When a (11$\bar{2}$0)-oriented V$_2$RhC surface (R3m, No. 160) (4.3 Å thick layer) is calculated with GGA-PBEsol, the surface energy per unit area is 3.15 J m⁻². When Ag$_5$InSn (P4/mmm, No. 123) is calculated with HSE06 hybrid DFT, the DOS within ~0.4 eV of E$_F$ is 0.327 states/eV per atom. We ran N12-SX on a (11-20) film of KZnP (thickness ≈ 8 Å, Na substituted for the outermost K) and found that its calculated minimum direct band gap is 2.403 eV. When Ca$_4$SnP (P4/mmm, No. 123) is calculated with r2SCAN meta-GGA, the lattice constant a is 5.073 Å and the c-axis length is 7.193 Å. We ran r2SCAN meta-GGA on a neutral vacant Nb site (VNb) in TiHf$_2$NbC$_4$ (P2/m, No. 10) (32-site supercell) and found that its DOS within ~0.4 eV of E$_F$ is 0.241 states/eV per atom. When a neutral vacant La site (VLa) in LaCuCdAs$_2$ (P3m1, No. 156) (pure-element reservoirs, 45-atom supercell) is calculated with GGA-PBEsol (remark: doubtful), the E$_f$ is 5.08 eV. When LiCr$_2$IO$_6$ (R3, No. 146) is calculated with GGA-PBEsol, the E$_{form}$ is -1.48 eV per atom. We ran r2SCAN meta-GGA on substitutional Ge on the In site (GeIn) (14-fold site) in Y$_5$AgIn$_4$ (P4/mmm, No. 123) (1/16 substitution) and found that its DOS within ~0.4 eV of E$_F$ is 0.620 states/eV per atom. When F substituting for C (2-fold site) in Mg2C3 (P21/c) (1 in 18) is calculated with optB88-vdW (remark: doubtful: it includes the strain energy of another functional's geometry), the substitution energy is 2.99 eV. When a (010) film of ReFeP (about 8 Å thick, with Ru for the outermost Fe) is calculated with r2SCAN meta-GGA, the DOS within ~0.2 eV of E$_F$ is 0.785 states/eV per atom. We ran r2SCAN+D3(BJ)-ATM on the (010) surface of In2TeMoO8 (Cmmm) (6.9 Å film) and found that its E$_{vac}$ − E$_{CBM}$ is 4.63 eV. We ran GGA-PBEsol on a (100) film of Mg$_2$Ag$_2$In (about 8 Å thick, orientation given in the ordered crystal's axes, with copper in place of the outermost silver) and found that its work function Φ is 3.82 eV. We ran GGA-PBEsol on a (3 1 1)-oriented Y$_3$Al surface (Pm$\bar{3}$m, No. 221) (8.5 Å thick layer) and found that its surface energy per unit area is 1.26 J m⁻². We ran GGA-PBEsol on Ga$_2$AlAs$_2$P (F222, No. 22) and found that its DOS within ~0.4 eV of E$_F$ is 0.333 states/eV per atom. We ran PBEsol+D3(BJ) on Ca$_2$AgCu$_3$P$_4$ (P$\bar{4}$m2, No. 115) and found that its reflectance at 589 nm is 42.17 %, its refractive index n (λ = 589 nm) is 3.439, its refractive index n (λ = 193 nm) is 1.527 and its k (193 nm) is 1.964. When a neutral vacant C site (VC) in ScTi$_2$InC (P4/mmm, No. 123) (30-site supercell) is calculated with r2SCAN meta-GGA, the DOS within ~0.4 eV of E$_F$ is 0.799 states/eV per atom. We ran SevenNet-0 (machine-learned potential) on CaIrGa6 (P4/mmm) and found that its average volume per atom is 19.3 Å^3/atom. When Ba$_3$Sr$_2$CaO$_6$ (P$\bar{6}$2m, No. 189) is calculated with optB88-vdW, the directional harmonic mean hole mass ⟨1/m$_h$*⟩⁻¹ is 0.876 m_e. When substitutional Si on the Al site (SiAl) in Y$_2$InAlN$_4$ (Pm, No. 6) (1/4 substitution) is calculated with SCAN+rVV10, the calculated widest band gap in the vicinity of the Fermi level is 0.972 eV and the calculated E$_{LUMO}$ − E$_{HOMO}$ is 0.000 eV. We ran r2SCAN+rVV10 on substitutional Cd on the Ag site (CdAg) in MgAg$_2$SiSSe$_3$ (Cm, No. 8) (1/8 substitution) and found that its calculated widest band gap in the vicinity of the Fermi level is 1.117 eV and its calculated E$_{LUMO}$ − E$_{HOMO}$ is 0.000 eV. When a (0 1 0)-oriented Sr$_2$Cu surface (C2/m, No. 12) (4.3 Å thick layer) is calculated with HSE06 hybrid DFT (remark: doubtful), the DOS within ~0.2 eV of E$_F$ is 0.610 states/eV per atom. When a (10$\bar{1}$0)-oriented Zr$_6$RuIn surface (R$\bar{3}$, No. 148) (9.3 Å thick layer) is calculated with GGA-PBEsol, the surface energy per unit area is 1.88 J m⁻². When a (1 0 0)-oriented Na$_2$AgCl$_3$ surface (I4/mmm, No. 139) (7.8 Å thick layer) is calculated with r2SCAN meta-GGA, the E$_{vac}$ − E$_{CBM}$ is 2.48 eV. When a (10-10) film of MgZrAl (roughly 14 angstroms thick, using the ordered phase's crystallographic axes) is calculated with r2SCAN meta-GGA, the work function Φ is 3.90 eV.